Relaxed structures from a DFT study of these cases:
- tetrakis(dimethylamido)hafnium adsorbed on a full inhibitor layer of isopropanol (bound by iPrOH + OH* → C3H7O* + H2O; 5.0 per nm²) on amorphous HfO2 with 6.7 OH per nm²
- the reaction Hf(NMe2)4 → HfC8H24N4(H)* (in which the surface's O-H bond parts, with what it took from the surface in brackets; Hf(NMe2)4 = tetrakis(dimethylamido)hafnium) at a full inhibitor layer of isopropanol (bound by iPrOH + OH* → C3H7O* + H2O; 5.0 per nm²) on amorphous HfO2 with 6.7 OH per nm²
- the reaction [C3H7O]* + Hf(NMe2)4 → NMe2* + [C3H7O]Hf(NMe2)3 (Hf(NMe2)4 = tetrakis(dimethylamido)hafnium) at a full inhibitor layer of isopropanol (bound by iPrOH + OH* → C3H7O* + H2O; 5.0 per nm²) on amorphous HfO2 with 6.7 OH per nm²
- the reaction O-H* + Hf(NMe2)4 → O-Hf(NMe2)3* + HNMe2 (Hf(NMe2)4 = tetrakis(dimethylamido)hafnium) at a full inhibitor layer of isopropanol (bound by iPrOH + OH* → C3H7O* + H2O; 5.0 per nm²) on amorphous HfO2 with 6.7 OH per nm²
- tetrakis(dimethylamido)hafnium adsorbed on a full inhibitor layer of isopropanol (bound by iPrOH + OH* → C3H7O* + H2O; 5.0 per nm²), less one molecule per cell, on amorphous HfO2 with 6.7 OH per nm²
- the reaction Hf(NMe2)4 → HfC8H24N4(H)* (in which the surface's O-H bond parts, with what it took from the surface in brackets; Hf(NMe2)4 = tetrakis(dimethylamido)hafnium) at a full inhibitor layer of isopropanol (bound by iPrOH + OH* → C3H7O* + H2O; 5.0 per nm²), less one molecule per cell, on amorphous HfO2 with 6.7 OH per nm²
- the reaction O-H* + Hf(NMe2)4 → O-Hf(NMe2)3* + HNMe2 (Hf(NMe2)4 = tetrakis(dimethylamido)hafnium) at a full inhibitor layer of isopropanol (bound by iPrOH + OH* → C3H7O* + H2O; 5.0 per nm²), less one molecule per cell, on amorphous HfO2 with 6.7 OH per nm²
- the reaction [C3H7O]* + Hf(NMe2)4 → NMe2* + [C3H7O]Hf(NMe2)3 (Hf(NMe2)4 = tetrakis(dimethylamido)hafnium) at a full inhibitor layer of isopropanol (bound by iPrOH + OH* → C3H7O* + H2O; 5.0 per nm²), less one molecule per cell, on amorphous HfO2 with 6.7 OH per nm²

They can include metastable forms and reference structures, such as a clean host or a free molecule. Learned potentials proposed many of the starting structures, and made any amorphous part.

A slab (C26H74Hf29N4O63), relaxed in r2SCAN+rVV10 with the first 49 atoms held:
196
Lattice="11.0452 0 0 -0.3012 10.8186 0 0 0 35" pbc="T T F"
H 3.936 6.808 6
O 4.147 7.473 6.655
H 0.503 1.544 7.021
H 2.618 3.776 7.005
O 1.034 0.885 7.479
O 1.971 3.436 7.627
H 6.892 8.544 7.691
O 1.544 9.102 7.869
O 9.528 8.735 8.066
Hf 3.057 7.979 8.209
H 4.377 10.627 8.22
O 2.018 6.307 8.3
O 4.565 9.685 8.311
O 6.901 8.257 8.61
Hf -0.088 9.996 8.559
O 10.165 4.413 8.75
Hf 2.333 1.742 8.914
O 4.261 1.958 8.916
Hf 1.026 4.792 8.981
H 6.879 6.044 8.958
O 9.872 0.572 9.287
O 6.962 5.309 9.578
O 7.571 2.533 9.751
Hf 8.725 8.243 9.782
O 1.72 0.124 9.932
Hf 5.617 9.168 10.042
O 1.548 3.061 10.13
Hf 8.717 4.309 10.109
O 3.958 7.954 10.117
Hf 5.618 2.347 10.356
O 9.403 6.454 10.389
O 10.53 9.066 10.431
O 5.564 0.263 10.567
Hf 8.797 1.012 10.78
O 7.66 9.826 10.836
O 0.983 5.385 10.872
O 5.046 4.194 10.951
O 6.887 7.56 10.973
O 9.74 2.813 11.216
Hf 6.206 5.764 11.69
O 1.466 8.172 11.661
Hf 0.733 10.249 11.7
Hf -0.152 6.857 11.828
Hf 0.517 3.438 11.92
O 7.726 4.499 11.956
O 4.279 2.079 12.061
O 6.846 1.814 12.203
Hf 3.387 7.977 12.179
O 5.192 9.052 12.168
O 9.962 0.182 12.266
O 0.995 1.489 12.356
O 4.181 6.123 12.353
O 10.263 5.028 12.555
O 2.795 10.204 12.569
Hf 5.144 0.297 12.652
Hf 4.043 3.972 12.837
O 9.395 8.121 12.781
Hf 7.364 8.654 12.763
O 2.07 3.969 13.139
O 6.781 6.84 13.469
O 6.713 10.442 13.483
Hf 7.461 3.154 13.571
O 5.798 4.299 13.663
O 0.454 9.934 13.721
O 0.404 6.866 13.855
Hf 10.779 1.077 13.988
O -0.059 3.165 14.2
O 3.045 8.135 14.245
O 8.854 1.769 14.307
Hf 10.279 5.165 14.525
O 4.488 0.019 14.589
Hf 10.172 8.603 14.696
O 8.307 4.727 14.839
Hf 2.251 10.087 14.764
O 3.827 2.724 14.892
O 7.897 8.692 14.911
O 6.511 1.854 14.984
H 5.635 5.098 15.041
O 3.252 5.153 15.046
Hf 7.884 0.169 15.127
O 1.512 1.235 15.112
Hf 1.875 3.344 15.109
Hf 7.54 6.605 15.422
Hf 1.987 6.798 15.387
O 9.595 10.51 15.381
O 9.567 6.833 15.544
O 0.786 5.059 15.765
O 0.972 8.623 15.797
O 5.771 5.561 15.93
Hf 4.857 1.465 15.985
H 5.273 8.484 15.999
H 7.864 3.327 16.698
O 3.324 0.045 16.767
O 6.578 0.038 16.765
Hf 4.05 5.031 16.98
H 10.724 3.437 17.092
O 2.883 6.621 17.139
C 5.314 8.643 17.083
H 7.377 9.158 17.135
H 0.305 10.687 17.132
O 2.447 3.588 17.238
O 5.233 2.986 17.419
H 4.342 9.04 17.369
O 7.692 6.759 17.476
H 9.901 8.303 17.476
C 6.424 9.6 17.45
H 7.843 1.809 17.638
H 5.469 7.687 17.58
C 7.711 2.893 17.685
H 9.504 5.835 17.802
C 2.563 0.388 17.926
H 2.373 1.463 17.884
H 0.321 2.057 17.995
C 0.168 3.137 18.019
C 0.929 10.488 18.003
H 1.07 9.409 18.075
H 1.261 4.963 18.2
C 6.36 3.279 18.258
H 8.48 3.3 18.345
C 1.468 3.886 18.251
C 8.823 6.573 18.261
H 6.378 4.362 18.386
C 9.634 7.858 18.431
H 10.522 3.373 18.831
H 0.688 0.031 18.884
O 4.575 5.424 18.894
H 10.588 7.653 18.934
C 6.527 9.807 18.949
H 9.047 8.611 18.98
C 3.383 0.1 19.177
H 4.312 0.672 19.165
H 2.961 7.462 19.192
H 3.315 9.853 19.241
H 7.296 10.548 19.185
H 6.789 8.854 19.418
H 5.577 10.145 19.359
H 7.779 5.17 19.538
H 6.245 1.564 19.555
C 6.147 2.649 19.624
C 2.021 3.552 19.633
C 8.431 6.036 19.639
H 5.394 7.088 19.728
H 2.107 2.471 19.77
H 3.004 4.001 19.769
C 4.626 6.322 19.947
H 5.159 2.9 20.011
H 2.832 0.392 20.08
C 3.297 7.05 20.146
H 9.319 5.735 20.208
H 7.873 6.797 20.204
H 10.723 1.457 20.273
H 6.9 3.013 20.335
H 9.335 0.373 20.382
H 1.343 3.945 20.4
H 2.537 6.342 20.498
H 9.105 2.096 20.647
H 1.143 8.361 20.582
H 9.847 8.256 20.673
H 0.462 9.987 20.698
C 9.801 1.269 20.833
H 3.408 7.846 20.893
H 6.028 5.161 21.137
C 5.037 5.607 21.238
C 0.585 9.044 21.225
H 5.502 10.733 21.389
H 4.325 4.807 21.461
N 10.298 8.475 21.569
H 0.045 6.512 21.713
H 6.098 8.334 21.667
H 6.859 1.141 22.099
H 5.045 6.298 22.088
H 1.153 9.204 22.143
C 6.411 0.161 22.265
N 10.061 1.07 22.257
C 10.464 7.193 22.294
H 0.654 2.388 22.399
H 9.492 6.729 22.455
N 7.14 9.984 22.489
C 6.606 8.636 22.59
Hf 9.114 10.063 22.692
H 10.127 3.107 22.773
H 7.409 7.902 22.765
C 10.728 2.193 22.872
H 5.741 0.227 23.133
H -0.106 7.387 23.255
H 5.896 8.538 23.424
H 10.886 2.004 23.935
H 0.443 10.283 24.18
N 9.521 9.653 24.614
C -0.148 9.892 25.017
H 0.342 8.972 25.368
H 7.671 9.044 25.376
C 8.697 9.195 25.711
H -0.086 10.632 25.826
H 9.069 8.246 26.122
H 8.684 9.924 26.533

A slab (C26H74Hf29N4O63), relaxed in r2SCAN+rVV10 with the first 49 atoms held:
196
Lattice="11.0452 0 0 -0.3012 10.8186 0 0 0 35" pbc="T T F"
H 3.936 6.808 6
O 4.147 7.473 6.655
H 0.503 1.544 7.021
H 2.618 3.776 7.005
O 1.034 0.885 7.479
O 1.971 3.436 7.627
H 6.892 8.544 7.691
O 1.544 9.102 7.869
O 9.528 8.735 8.066
Hf 3.057 7.979 8.209
H 4.377 10.627 8.22
O 2.018 6.307 8.3
O 4.565 9.685 8.311
O 6.901 8.257 8.61
Hf -0.088 9.996 8.559
O 10.165 4.413 8.75
Hf 2.333 1.742 8.914
O 4.261 1.958 8.916
Hf 1.026 4.792 8.981
H 6.879 6.044 8.958
O 9.872 0.572 9.287
O 6.962 5.309 9.578
O 7.571 2.533 9.751
Hf 8.725 8.243 9.782
O 1.72 0.124 9.932
Hf 5.617 9.168 10.042
O 1.548 3.061 10.13
Hf 8.717 4.309 10.109
O 3.958 7.954 10.117
Hf 5.618 2.347 10.356
O 9.403 6.454 10.389
O 10.53 9.066 10.431
O 5.564 0.263 10.567
Hf 8.797 1.012 10.78
O 7.66 9.826 10.836
O 0.983 5.385 10.872
O 5.046 4.194 10.951
O 6.887 7.56 10.973
O 9.74 2.813 11.216
Hf 6.206 5.764 11.69
O 1.466 8.172 11.661
Hf 0.733 10.249 11.7
Hf -0.152 6.857 11.828
Hf 0.517 3.438 11.92
O 7.726 4.499 11.956
O 4.279 2.079 12.061
O 6.846 1.814 12.203
Hf 3.387 7.977 12.179
O 5.192 9.052 12.168
O 9.961 0.184 12.268
O 0.996 1.49 12.358
O 4.183 6.122 12.352
Hf 5.146 0.297 12.65
O 10.264 5.028 12.557
O 2.792 10.202 12.564
Hf 4.042 3.973 12.836
O 9.397 8.12 12.783
Hf 7.367 8.652 12.762
O 2.069 3.971 13.141
O 6.785 6.837 13.47
O 6.715 10.441 13.479
Hf 7.463 3.155 13.569
O 5.797 4.297 13.662
O 0.451 9.935 13.722
O 0.407 6.865 13.857
Hf 10.779 1.078 13.991
O -0.06 3.165 14.201
O 3.042 8.134 14.247
O 8.855 1.771 14.309
Hf 10.279 5.165 14.527
O 4.485 0.02 14.58
Hf 10.171 8.605 14.7
O 8.309 4.726 14.844
Hf 2.247 10.087 14.762
O 3.826 2.73 14.891
O 7.898 8.69 14.908
O 6.509 1.855 14.975
H 5.645 5.095 15.031
O 3.253 5.158 15.045
Hf 7.884 0.169 15.122
O 1.507 1.237 15.12
Hf 1.873 3.344 15.11
Hf 7.544 6.605 15.428
Hf 1.985 6.799 15.391
O 9.594 10.51 15.387
O 9.571 6.835 15.544
O 0.784 5.055 15.771
O 0.971 8.629 15.802
O 5.776 5.555 15.924
Hf 4.858 1.463 15.974
H 5.252 8.486 15.971
O 3.317 0.037 16.747
O 6.559 0.031 16.739
H 7.89 3.238 16.705
Hf 4.056 5.029 16.973
H 10.74 3.35 17.116
O 2.883 6.611 17.144
C 5.301 8.635 17.056
H 7.36 9.152 17.101
O 2.451 3.588 17.243
H 0.317 10.536 17.306
O 5.239 2.971 17.42
H 4.328 9.024 17.353
C 6.409 9.593 17.422
O 7.705 6.76 17.482
H 5.466 7.676 17.543
H 9.894 8.311 17.541
H 7.816 1.741 17.672
C 7.716 2.828 17.699
H 2.311 1.444 17.829
H 9.514 5.815 17.761
C 2.593 0.393 17.921
H 0.366 2.041 18.101
C 0.189 3.118 18.06
C 1.026 10.396 18.123
C 1.473 3.907 18.249
H 1.239 4.974 18.151
H 1.253 9.328 18.184
C 6.371 3.266 18.25
H 6.415 4.352 18.332
C 8.84 6.535 18.257
H 8.491 3.226 18.358
C 9.657 7.811 18.477
H 4.434 0.828 18.943
H 10.536 3.389 18.857
O 4.64 5.444 18.867
H 10.62 7.567 18.945
C 6.537 9.805 18.915
C 3.522 0.258 19.116
H 3.221 7.646 19.103
H 9.087 8.513 19.103
H 7.295 10.566 19.11
H 0.542 10.73 19.052
H 3.483 10.028 19.275
H 6.846 8.865 19.38
H 5.599 10.126 19.364
H 7.758 5.116 19.477
H 6.231 1.618 19.646
C 6.14 2.707 19.648
C 2.042 3.651 19.64
C 8.452 5.942 19.612
H 5.62 7.054 19.621
H 3.03 4.1 19.739
H 2.117 2.579 19.841
H 10.127 1.273 19.921
C 4.787 6.377 19.879
H 3.067 0.655 20.029
H 5.149 2.984 20.007
H 9.336 5.567 20.143
C 3.533 7.227 20.061
H 7.951 6.698 20.231
H 6.883 3.111 20.345
H 1.38 4.1 20.391
H 2.72 6.592 20.432
H 10.612 8.977 20.421
H 8.474 1.579 20.507
H 8.803 10.758 20.462
C 9.381 0.989 20.672
H 1.881 9.101 20.7
H 3.725 8.02 20.793
H 6.084 5.157 21.134
H 0.64 6.956 21.054
C 5.139 5.695 21.205
H 1.153 10.598 21.303
N -0.119 8.911 21.395
H 4.356 4.979 21.473
C 1.23 9.523 21.465
H 9.994 7.029 21.582
H 6.036 8.975 21.567
H 0.023 2.837 21.7
C -0.064 7.466 21.715
H 6.514 10.662 21.791
N 9.89 1.126 22.036
H 5.213 6.435 22.01
H 9.421 3.162 22.259
C 6.457 9.689 22.282
C 10.274 2.478 22.366
H 1.655 9.325 22.451
H 7.425 7.181 22.581
H 0.266 7.346 22.748
N 7.769 9.267 22.735
Hf 9.581 10.098 22.749
H 5.763 9.771 23.13
C 7.751 7.931 23.312
H 10.63 2.533 23.396
H 8.754 7.637 23.656
H 1.098 0.545 23.807
H 7.082 7.874 24.182
N 10.427 9.992 24.577
C 0.866 0.007 24.734
H 1.451 10.23 24.997
H 0.726 0.761 25.52
H 9.17 8.732 25.687
C 10.084 9.313 25.808
H -0.161 8.63 26.129
H 9.921 10.029 26.625

A slab (C18H50Hf28O63), relaxed in r2SCAN+rVV10 with the first 49 atoms held:
159
Lattice="11.0452 0 0 -0.3012 10.8186 0 0 0 30" pbc="T T F"
H 3.936 6.808 6
O 4.147 7.473 6.655
H 0.503 1.544 7.021
H 2.618 3.776 7.005
O 1.034 0.885 7.479
O 1.971 3.436 7.627
H 6.892 8.544 7.691
O 1.544 9.102 7.87
O 9.528 8.735 8.066
Hf 3.057 7.979 8.209
H 4.377 10.627 8.22
O 2.018 6.307 8.3
O 4.565 9.685 8.312
O 6.901 8.257 8.61
Hf -0.088 9.996 8.559
O 10.165 4.413 8.75
Hf 2.333 1.742 8.914
O 4.261 1.958 8.916
Hf 1.026 4.792 8.981
H 6.879 6.044 8.958
O 9.872 0.572 9.287
O 6.962 5.309 9.578
O 7.571 2.533 9.751
Hf 8.725 8.243 9.782
O 1.72 0.124 9.932
Hf 5.617 9.168 10.042
O 1.548 3.061 10.13
Hf 8.717 4.309 10.109
O 3.958 7.954 10.117
Hf 5.618 2.347 10.356
O 9.403 6.454 10.389
O 10.53 9.066 10.431
O 5.564 0.263 10.567
Hf 8.797 1.012 10.78
O 7.66 9.826 10.836
O 0.983 5.385 10.872
O 5.046 4.194 10.951
O 6.887 7.56 10.973
O 9.74 2.813 11.216
Hf 6.206 5.764 11.69
O 1.466 8.172 11.661
Hf 0.733 10.249 11.7
Hf -0.152 6.857 11.828
Hf 0.517 3.438 11.92
O 7.726 4.499 11.956
O 4.279 2.079 12.061
O 6.846 1.814 12.203
Hf 3.387 7.977 12.179
O 5.192 9.052 12.168
O 9.935 0.154 12.27
O 0.962 1.459 12.336
O 4.171 6.118 12.315
O 10.275 5.028 12.553
O 2.802 10.191 12.571
Hf 5.146 0.301 12.65
Hf 4.021 4.021 12.783
O 9.396 8.104 12.803
Hf 7.359 8.647 12.776
O 2.085 3.796 13.134
O 6.767 6.841 13.464
O 6.685 10.429 13.523
Hf 7.465 3.136 13.591
O 5.775 4.265 13.643
O 0.455 9.91 13.727
O 0.437 6.857 13.854
Hf 10.745 1.042 13.968
O 10.939 3.137 14.181
O 8.832 1.731 14.302
O 3.064 8.13 14.26
Hf 10.278 5.16 14.523
O 4.444 0.138 14.58
Hf 10.179 8.589 14.718
O 8.312 4.714 14.82
O 3.245 5.172 14.804
Hf 2.254 10.086 14.774
H 5.77 5.048 14.9
O 7.896 8.687 14.931
O 6.507 1.867 15.03
O 1.504 1.206 15.08
Hf 1.799 3.256 15.112
Hf 7.881 0.147 15.163
O 3.845 2.859 15.231
Hf 2 6.803 15.411
O 9.596 10.495 15.378
Hf 7.564 6.619 15.463
O 9.593 6.815 15.548
O 0.815 5.041 15.718
O 5.822 5.489 15.832
O 1.004 8.588 15.813
Hf 4.907 1.394 16.105
H 5.291 8.437 16.314
Hf 4.07 4.715 16.555
O 3.311 0.011 16.749
O 6.576 0.065 16.804
H 7.719 3.618 16.884
H 10.616 3.324 17.085
O 3.074 6.36 17.072
O 2.334 3.535 17.182
H 7.397 9.228 17.301
O 7.679 6.78 17.441
C 5.344 8.703 17.378
H 0.324 10.37 17.398
O 5.158 3.025 17.488
H 10.09 8.078 17.587
H 4.372 9.115 17.64
C 6.457 9.695 17.624
H 2.205 1.383 17.781
C 2.563 0.364 17.937
H 7.725 2.139 17.876
C 7.559 3.221 17.886
H 0.273 2.005 18.043
C 0.086 3.081 18.018
H 5.524 7.795 17.952
H 1.146 4.944 18.095
C 1.371 3.877 18.197
H 9.327 5.79 18.155
C 1.069 10.287 18.19
H 1.367 9.239 18.259
C 6.166 3.532 18.388
H 6.05 4.628 18.414
C 8.682 6.644 18.425
C 9.577 7.874 18.526
H 8.29 3.672 18.557
H 3.693 6.426 18.716
H 10.443 3.319 18.831
H 9.002 8.755 18.818
H 4.317 1.076 18.983
C 3.506 0.36 19.125
C 6.626 10.098 19.073
H 0.602 10.582 19.134
H 7.469 10.783 19.189
H 10.349 7.713 19.284
H 3.626 10.187 19.275
O 4.253 6.041 19.427
H 5.729 10.58 19.457
C 1.97 3.614 19.566
H 2.108 2.546 19.732
H 2.935 4.112 19.659
H 7.387 5.491 19.729
H 6.821 9.213 19.679
H 6.172 1.939 19.839
C 5.938 3.003 19.79
C 8.04 6.36 19.777
H 2.983 0.643 20.041
H 2.93 8.293 19.973
H 4.904 3.154 20.099
H 7.428 7.21 20.085
H 1.304 3.997 20.343
H 6.588 3.522 20.497
H 8.801 6.187 20.542
H 4.57 8.41 20.636
C 3.725 6.431 20.698
H 2.725 5.988 20.823
C 3.592 7.939 20.766
H 5.65 6.28 21.638
H 4.693 4.794 21.719
H 3.174 8.257 21.723
C 4.641 5.882 21.769
H 4.28 6.164 22.759

A slab (C26H74Hf29N4O63), relaxed in r2SCAN+rVV10 with the first 49 atoms held:
196
Lattice="11.0452 0 0 -0.3012 10.8186 0 0 0 35" pbc="T T F"
H 3.936 6.808 6
O 4.147 7.473 6.655
H 0.503 1.544 7.021
H 2.618 3.776 7.005
O 1.034 0.885 7.479
O 1.971 3.436 7.627
H 6.892 8.544 7.691
O 1.544 9.102 7.869
O 9.528 8.735 8.066
Hf 3.057 7.979 8.209
H 4.377 10.627 8.22
O 2.018 6.307 8.3
O 4.565 9.685 8.311
O 6.901 8.257 8.61
Hf -0.088 9.996 8.559
O 10.165 4.413 8.75
Hf 2.333 1.742 8.914
O 4.261 1.958 8.916
Hf 1.026 4.792 8.981
H 6.879 6.044 8.958
O 9.872 0.572 9.287
O 6.962 5.309 9.578
O 7.571 2.533 9.751
Hf 8.725 8.243 9.782
O 1.72 0.124 9.932
Hf 5.617 9.168 10.042
O 1.548 3.061 10.13
Hf 8.717 4.309 10.109
O 3.958 7.954 10.117
Hf 5.618 2.347 10.356
O 9.403 6.454 10.389
O 10.53 9.066 10.431
O 5.564 0.263 10.567
Hf 8.797 1.012 10.78
O 7.66 9.826 10.836
O 0.983 5.385 10.872
O 5.046 4.194 10.951
O 6.887 7.56 10.973
O 9.74 2.813 11.216
Hf 6.206 5.764 11.69
O 1.466 8.172 11.661
Hf 0.733 10.249 11.7
Hf -0.152 6.857 11.828
Hf 0.517 3.438 11.92
O 7.726 4.499 11.956
O 4.279 2.079 12.061
O 6.846 1.814 12.203
Hf 3.387 7.977 12.179
O 5.192 9.052 12.168
O 9.944 0.17 12.272
O 0.974 1.473 12.335
O 4.158 6.11 12.326
O 10.269 5.024 12.543
O 2.803 10.192 12.566
Hf 5.133 0.293 12.663
Hf 4.013 4.02 12.733
O 9.397 8.101 12.783
Hf 7.358 8.646 12.778
O 2.093 3.846 13.183
O 6.73 6.835 13.47
O 6.68 10.426 13.519
Hf 7.412 3.122 13.606
O 5.709 4.218 13.666
O 0.449 9.911 13.724
O 0.428 6.836 13.846
Hf 10.769 1.064 13.98
O -0.085 3.143 14.194
O 3.045 8.111 14.237
O 8.831 1.749 14.304
Hf 10.228 5.13 14.512
O 4.426 0.126 14.593
Hf 10.153 8.59 14.712
O 8.257 4.715 14.796
Hf 2.228 10.105 14.796
O 7.91 8.682 14.895
O 6.481 1.827 15.026
O 1.54 1.211 15.075
O 3.196 5.134 15.089
H 5.558 5.057 15.074
Hf 7.892 0.155 15.151
Hf 1.837 3.341 15.201
Hf 1.948 6.77 15.312
O 9.601 10.502 15.376
Hf 7.499 6.573 15.461
O 9.535 6.802 15.493
O 3.806 2.821 15.571
O 0.734 5.053 15.744
H 5.398 8.643 15.721
O 0.979 8.578 15.806
O 5.736 5.442 15.979
Hf 4.931 1.324 16.174
H 7.518 3.682 16.586
O 6.637 0.007 16.836
C 5.394 8.601 16.817
O 3.032 10.752 16.799
H 10.588 2.966 16.882
Hf 4.069 4.61 17.008
H 5.54 7.575 17.146
H 4.4 8.921 17.132
H 7.442 9.112 17.107
O 2.89 6.499 17.152
H 8.135 2.177 17.304
O 2.196 3.592 17.355
O 7.716 6.713 17.445
C 6.461 9.492 17.41
H 0.335 10.481 17.353
C 7.733 3.173 17.516
H 9.964 8.248 17.502
O 5.304 2.839 17.646
H 2.371 1.366 17.906
H 0.386 1.799 17.909
C -0.016 2.81 17.873
H 9.513 5.814 17.863
C 2.614 0.301 17.997
H 8.508 3.741 18.028
H 0.676 4.836 17.976
H 2.704 6.87 18.016
C 1.056 3.834 18.202
H 1.249 9.263 18.236
C 1.033 10.331 18.176
C 8.83 6.563 18.298
C 6.514 3.119 18.403
C 9.619 7.856 18.458
H 10.216 2.872 18.593
H 6.367 4.121 18.801
H 4.453 7.329 18.787
C 6.466 9.494 18.922
N 4.367 5.221 19.015
H 9.019 8.62 18.958
H 4.443 0.672 19.108
H 6.949 1.149 19.116
H 10.511 7.677 19.066
H 0.548 10.641 19.106
C 3.508 0.117 19.21
H 6.582 8.46 19.249
H 5.544 9.889 19.341
H 7.306 10.068 19.315
H 3.435 9.877 19.36
C 6.733 2.13 19.53
H 7.743 5.194 19.587
C 4.42 6.565 19.558
C 1.418 3.771 19.669
C 8.385 6.07 19.668
H 1.901 2.822 19.916
H 4.284 3.299 19.882
H 2.081 4.586 19.941
H 3.006 0.486 20.109
H 7.602 2.447 20.114
H 5.885 2.053 20.209
C 4.485 4.333 20.154
H 5.323 6.696 20.174
H 3.569 6.771 20.234
H 7.82 6.852 20.184
H 0.509 3.86 20.27
H 9.25 5.815 20.286
H 5.476 4.39 20.633
H 0.475 6.489 20.823
H 3.765 4.61 20.939
H 1.893 8.527 20.95
H 0.184 8.94 21.158
C 1.027 8.409 21.605
H 5.358 8.418 21.674
C 0.703 6.936 21.804
H 6.841 6.454 22.182
H 2.342 3.192 22.287
O 1.821 6.259 22.321
H 9.664 7.235 22.326
H 3.819 2.25 22.544
H 1.254 8.871 22.57
C 10.553 6.742 22.725
C 4.946 8.284 22.686
H 3.913 8.65 22.668
H 10.334 5.68 22.849
C 3.035 2.835 23.051
N 4.998 6.902 23.117
C 6.352 6.397 23.166
H 5.516 8.942 23.359
H 6.361 5.349 23.477
Hf 3.267 5.943 23.569
H 2.488 2.142 23.708
H 10.775 7.167 23.707
N 3.59 3.945 23.792
H 6.974 6.968 23.872
H 5.314 2.934 24.499
C 4.447 3.501 24.872
H 4.831 4.354 25.442
H 1.12 5.379 25.397
N 2.781 6.674 25.405
H 3.909 2.85 25.578
H 4.33 8.037 25.74
C 1.608 6.115 26.047
C 3.448 7.64 26.246
H 0.861 6.887 26.285
H 2.789 8.485 26.497
H 1.859 5.601 26.988
H 3.776 7.194 27.198

A slab (C17H49Hf28NO62), relaxed in r2SCAN+rVV10 with the first 49 atoms held:
157
Lattice="11.0452 0 0 -0.3012 10.8186 0 0 0 35" pbc="T T F"
H 3.936 6.808 6
O 4.147 7.473 6.655
H 0.503 1.544 7.021
H 2.618 3.776 7.005
O 1.034 0.885 7.479
O 1.971 3.436 7.627
H 6.892 8.544 7.691
O 1.544 9.102 7.869
O 9.528 8.735 8.066
Hf 3.057 7.979 8.209
H 4.377 10.627 8.22
O 2.018 6.307 8.3
O 4.565 9.685 8.311
O 6.901 8.257 8.61
Hf -0.088 9.996 8.559
O 10.165 4.413 8.75
Hf 2.333 1.742 8.914
O 4.261 1.958 8.916
Hf 1.026 4.792 8.981
H 6.879 6.044 8.958
O 9.872 0.572 9.287
O 6.962 5.309 9.578
O 7.571 2.533 9.751
Hf 8.725 8.243 9.782
O 1.72 0.124 9.932
Hf 5.617 9.168 10.042
O 1.548 3.061 10.13
Hf 8.717 4.309 10.109
O 3.958 7.954 10.117
Hf 5.618 2.347 10.356
O 9.403 6.454 10.389
O 10.53 9.066 10.431
O 5.564 0.263 10.567
Hf 8.797 1.012 10.78
O 7.66 9.826 10.836
O 0.983 5.385 10.872
O 5.046 4.194 10.951
O 6.887 7.56 10.973
O 9.74 2.813 11.216
Hf 6.206 5.764 11.69
O 1.466 8.172 11.661
Hf 0.733 10.249 11.7
Hf -0.152 6.857 11.828
Hf 0.517 3.438 11.92
O 7.726 4.499 11.956
O 4.279 2.079 12.061
O 6.846 1.814 12.203
Hf 3.387 7.977 12.179
O 5.192 9.052 12.168
O 9.943 0.171 12.272
O 0.973 1.473 12.335
O 4.159 6.109 12.327
O 10.268 5.024 12.542
O 2.802 10.192 12.565
Hf 5.135 0.293 12.662
Hf 4.014 4.019 12.733
O 9.397 8.102 12.785
Hf 7.358 8.644 12.779
O 2.094 3.85 13.183
O 6.73 6.835 13.473
O 6.681 10.425 13.518
Hf 7.413 3.123 13.605
O 5.71 4.218 13.666
O 0.447 9.911 13.724
O 0.426 6.837 13.846
Hf 10.768 1.065 13.98
O -0.086 3.144 14.191
O 3.046 8.112 14.236
O 8.831 1.75 14.306
Hf 10.227 5.131 14.511
O 4.426 0.129 14.591
Hf 10.153 8.591 14.714
O 8.257 4.717 14.796
Hf 2.228 10.107 14.794
O 7.907 8.682 14.899
O 6.481 1.826 15.024
O 1.537 1.212 15.076
O 3.196 5.135 15.092
H 5.555 5.062 15.076
Hf 7.891 0.153 15.151
Hf 1.836 3.341 15.198
Hf 1.947 6.771 15.309
O 9.6 10.503 15.377
Hf 7.499 6.575 15.466
O 9.535 6.803 15.498
O 3.806 2.822 15.567
O 0.734 5.052 15.74
H 5.394 8.623 15.731
O 0.978 8.577 15.805
O 5.733 5.446 15.981
Hf 4.931 1.326 16.17
H 7.513 3.694 16.574
O 6.633 0.003 16.832
C 5.386 8.596 16.827
O 3.03 10.75 16.791
H 10.578 2.96 16.877
Hf 4.065 4.614 17.008
O 2.884 6.5 17.15
H 4.393 8.924 17.135
H 7.435 9.108 17.115
H 5.53 7.574 17.169
H 8.132 2.19 17.287
O 2.194 3.589 17.35
C 6.454 9.491 17.413
H 0.329 10.473 17.355
C 7.732 3.185 17.502
O 7.715 6.705 17.451
H 9.957 8.248 17.523
O 5.304 2.848 17.641
H 2.358 1.368 17.882
H 0.387 1.79 17.891
C -0.02 2.799 17.865
H 9.512 5.821 17.899
C 2.608 0.306 17.985
H 8.51 3.752 18.011
H 0.666 4.827 17.962
H 2.691 6.882 18.007
C 1.05 3.827 18.193
H 1.259 9.261 18.228
C 1.035 10.327 18.173
C 8.819 6.569 18.321
C 6.516 3.129 18.393
C 9.601 7.867 18.48
H 10.216 2.853 18.59
H 6.37 4.13 18.795
H 4.41 7.334 18.817
C 6.455 9.502 18.925
N 4.347 5.224 19.027
H 8.992 8.634 18.961
H 4.442 0.688 19.085
H 6.946 1.154 19.091
H 10.483 7.697 19.104
H 0.552 10.633 19.106
C 3.503 0.142 19.199
H 6.566 8.47 19.26
H 5.533 9.902 19.338
H 7.296 10.075 19.317
H 3.424 9.904 19.37
C 6.742 2.134 19.513
H 7.789 5.161 19.616
C 4.348 6.563 19.581
C 1.411 3.777 19.661
C 8.365 6.081 19.692
H 1.884 2.829 19.925
H 4.299 3.292 19.871
H 2.088 4.588 19.909
H 3.005 0.534 20.09
H 7.622 2.44 20.087
H 5.903 2.057 20.202
C 4.481 4.325 20.159
H 5.213 6.712 20.245
H 3.454 6.756 20.206
H 7.735 6.832 20.175
H 0.502 3.887 20.258
H 9.229 5.899 20.337
H 5.476 4.39 20.628
H 3.762 4.577 20.953
